| formula | space group | method | result |
|---|---|---|---|
| rhombohedral Pt2SbTe | R-3m | r2SCAN+rVV10 | density 11.79 g/cm³; cohesive energy 4.71 eV/atom; states at Fermi level 0.48 per eV per atom |
| cubic GaSrKH6 | F-43m | r2SCAN+rVV10 | volume 15.5 Å³ per atom |
| trigonal ZrLi2F6 | - | r2SCAN | share of the positive part of the expansion at 300 K that modes with a negative Grüneisen parameter cancel, by r2SCAN 1 %; product of Young's modulus and the square of r2SCAN's mean linear expansion at 300 K 52.9 J/(m³ K²) |
| TiPd8 | I4/mmm | r2SCAN | formation energy -0.36 eV per atom |
| tetragonal PdCaN | P4/mmm | r2SCAN | formation energy -0.63 eV per atom |
| cubic ZnLiSb | - | HSE06 | formation energy -0.45 eV per atom |
| cubic NbTl3O4 | I-43m | r2SCAN | volume 20.1 Å³ per atom |
| cubic AuRhNb6 | Pm-3 | r2SCAN | magnetic moment 0.00 μB per atom |
| orthorhombic SrGeSeS | Cmc21 | HSE06 | calculated least direct gap 2.00 eV |
| rhombohedral Zn3RuSc2 | R-3m | PBEsol with the coupling to phonons | Sommerfeld coefficient γ 11.21 mJ/(mol K²) |
| orthorhombic Nb2OCl7 | Fmm2 | r2SCAN+rVV10 | formation energy -1.75 eV per atom |
| cubic ThTe | Pm-3m | PBEsol | resistivity at 300 K of a square wire 8 nm wide, with spin-orbit coupling 18.3 μΩ cm |